CsPuWO6 (Imma) was studied in r²SCAN, where its magnetic moment equals 0.00 μB/atom. Within r²SCAN, Sc6PtTe2 (P-62m) is found to have a magnetic moment of 0.06 μB/atom. Within r²SCAN, MnRh14Pt (P4/mmm) is found to have a magnetic moment of 0.00 μB/atom. Within r²SCAN, Mn6FePt (P4/mmm) is found to have a magnetic moment of 1.22 μB/atom. Cs2TlV3F12 (P-1) was studied in r²SCAN+U, where its magnetic moment equals 0.33 μB/atom. C3H4FeO5 (Pc) was studied in r²SCAN+U+rVV10, where its magnetic moment equals 0.00 μB/atom. TiMnSi2 (Pbam) was studied in r²SCAN, where its magnetic moment equals 0.00 μB/atom. Within r²SCAN, Zr10CrSb4As (I422) is found to have a magnetic moment of 0.00 μB/atom.